Calculated properties

the gas-phase oxidative addition Rh(acac)(CO) + N2H4 → Rh(acac)(NH2)2(CO), acac: acetylacetonate; transition-state theory with Eckart tunneling on ωB97M-V//ωB97X-D3(BJ) (remark: this method missed its lab check on rates; spin-contaminated; may be far slower at low pressure); log10 of the ratio of reaction rate to collision rate at 100 °C in the high-pressure limit -12.5; log10 of the ratio of reaction rate to collision rate at 200 °C in the high-pressure limit -11.0; log10 of the ratio of reaction rate to collision rate at 300 °C in the high-pressure limit -10.0; log10 of the ratio of reaction rate to collision rate at 400 °C in the high-pressure limit -9.2